| Formula | Space group | Case | Theory | Result | experiment |
|---|---|---|---|---|---|
| hexagonal Al12La2Pt7 | P-6, no. 174 | - | DFT-r2SCAN | calculated density 9.03 g/cm3; energy relative to competing phases 24 meV atom⁻¹; E_coh per atom 5.40 eV atom⁻¹; N(EF) 0.24 per eV per atom | - |
| trigonal CrO6ScTe | P321, no. 150 | - | r2SCAN+U | shear modulus G 91 GPa; Young's modulus (Y) 233 GPa | - |
| tetragonal Pt4Si | P4/nmm, no. 129 | - | DFT-r2SCAN | calculated density 17.45 g/cm3; energy relative to competing phases 4 meV atom⁻¹; E_coh per atom 5.94 eV atom⁻¹; N(EF) 0.45 per eV per atom | - |
| monoclinic InLa15Mo8O48 | Cm, no. 8 | - | DFT-HSE06 | enthalpy of formation -2.9 eV atom⁻¹ | - |
| Pt4Au5 | I4/mmm | - | DFT-r2SCAN | volume 16 Å3/atom | - |
| marcasite-type OsP2 | - | - | r2SCAN+rVV10 | calculated density 9.50 g/cm3; energy relative to competing phases -130 meV atom⁻¹; E_coh per atom 5.84 eV atom⁻¹ | density 9.531 g/cm³ (300 K) |
| trigonal O6Sn2Zr | P-31m, no. 162 | - | DFT-r2SCAN | volume 12 Å3/atom | - |
| cubic Al31Bi | Pm-3m, no. 221 | isolated Bi solute atom | DFT-r2SCAN | enthalpy of solution of the dopant 2.13 eV; dopant solution energy at the solubility limit 2.14 eV; solute misfit volume ΔV 19.1 Å³; solute-vacancy binding energy 0.52 eV | - |